Calculated properties

According to DFT-r2SCAN, V_Si near the Al2O3/Si(001) interface (3.0 Å into the Si from interface 2, the lower (001) face of Si against Al2O3, at a site bonded to 4 Si) (remark: one site in one model; includes a wider rearrangement of the stack; the same calculation in HSE06 missed its lab check) has a transition level above valence band of Si (-1/-2) of 0.60 eV. At the ωB97X-D3(BJ) level, the gas-phase formation of WH2(O)Cl2 and BH2Cl from WH(O)Cl3 and BH3 via ligand exchange shows a reaction entropy at 298 K and 1 bar of 18.1 J/(mol K) and a zero-point contribution to the reaction enthalpy of 3.7 kJ/mol.